Within r²SCAN+D3(BJ)-ATM, ZnVO3 (Cmcm) is found to have a volume of 13.8 Å³ per atom. Within HSE, NiWSe4 (P2/c) is found to have a volume of 18.7 Å³ per atom. Within GFN1-xTB (tight binding), rhombohedral ordered InAs0.8Sb0.2 (R3m) (at 2 GPa) is found to have a volume of 28.4 Å³ per atom. monoclinic AgY2NaSe4 (P2/m) (-2% uniaxial strain along [010]) was studied in r²SCAN0, where its volume equals 24.4 Å³ per atom. Within GGA-PBEsol, tetragonal PdSrP (I41md) (-1.5% uniaxial strain along [100]) is found to have a volume of 20.9 Å³ per atom. Within r²SCAN+D3(BJ), monoclinic In4GaBAs6 (Cm) is found to have a volume of 24.4 Å³ per atom. Ti2MnVPt4 (Cmmm) was studied in r²SCAN, where its volume equals 15.0 Å³ per atom. Within HSE, monoclinic ordered Sn0.25Ge1.75C (C2) is found to have a volume of 15.7 Å³ per atom.